Simulation summary

NbW₈, (100) slab, approximately 10 Å thick, with Mo on the outermost W sites / vdW-DF-C09 / work function: 3.56 eV
Pd₂Si₂Zr [Cmc2₁, no. 36], (010) facet, t_film = 16.8 Å / rev-vdW-DF2 / calculated band gap: 0.00 eV
AsBa₂GePt₆ [R3̄m, no. 166] / OFR2 / density of states within about 0.2 eV of the Fermi level: 0.417 states/eV per atom
rhombohedral Bi [R-3m], Cd substituting for Bi, 1 in 32 / PET-OMat-S (machine-learned potential) / substitution energy: 0.87 eV
Au₂NbZn₃ [P4/mmm, no. 123], (101) facet, t_film = 5.5 Å / DFT (PBEsol) / work function: 4.52 eV
Br₅P [Pbcm, no. 57], neutral vacancy on the Br sublattice (V_{Br}) (site 1 of 4), 48-atom supercell, Br-rich conditions / DFT (LDA) (remark: doubtful: it includes the strain energy of another functional's geometry) / formation energy: 2.09 eV
PdNi2Sn [P4/mmm] / DFT (r2SCAN) / lattice constant a: 3.849 Å / lattice constant c: 3.714 Å
AlFeMnNb [F4̄3m, no. 216] / DFT (PBEsol) / elastic Debye temperature: 552.3 K
AgHgIS [P2₁2₁2₁, no. 19], (010) facet, t_film = 11.3 Å / r2SCAN+D4 / ionization potential: 6.07 eV
Al₃B₂Fe₄ [P4/mmm, no. 123], Sn atom occupying an Al lattice site (Sn_{Al}) (next to 2 Al, 4 B and 8 Fe), 1/12 substitution / DFT (LDA) / density of states within about 0.4 eV of the Fermi level: 0.584 states/eV per atom
AgCl₃Mg [P3̄1m, no. 162], (101̄0) facet, t_film = 17.0 Å / hybrid DFT (HSE06) / calculated smallest direct gap: 4.584 eV
Ta₆V₇ [R3̄m, no. 166], (101̄1) facet, t_film = 4.3 Å / DFT (r2SCAN) / work function: 4.13 eV
Bi₂InSb₃Te₉ [P3m1, no. 156] / HSE06+D3(BJ) / calculated widest gap near the Fermi level: 0.435 eV / calculated gap between filled and empty levels: 0.435 eV
Fe₂Ni₃ [C2/m, no. 12] / hybrid DFT (HSE06) / density of states within about 0.4 eV of the Fermi level: 0.333 states/eV per atom / spin polarisation near the Fermi level: -36.86 % / largest spin moment on one atom: 3.403 μB
LaIr2GeSi [I4mm] / PET-OMAD-S (machine-learned potential) / lowest optical phonon at the zone centre (negative if imaginary): 107.4 cm⁻¹
MgZnTe2 [Pna21], (010) surface, 4.4 Å film / PBEsol+D3(BJ) / ionization potential: 5.82 eV